Calculated properties

Ni2Pt5Co2Fe (P2/m), (110) facet, 9.2 Å thin film
functional: PBEsol
DOS near E_F (about ±0.2 eV): 1.212 states/eV per atom
spin polarization near the Fermi level: -54.35 %
maximum atom-resolved spin moment: 3.118 Bohr magnetons

TlFr4F5 (I4), substitutional O impurity at the F site (5-fold site), substitution level 1/15
functional: PBEsol
substitutional energy: 3.6 eV